First-principles data

With PBEsol, we obtain for the (010) surface of Au8CuGe2 (C2/m) (10.6 Å film) a DOS within ~0.2 eV of EF of 0.359 states/eV per atom.

With PBEsol+DMFT, we obtain for Cu3Au-type VPt3 a largest long-lived d-shell local moment in the paramagnetic state of 1.320 μ_B and a maximum equal-time d-shell moment of 2.198 μ_B.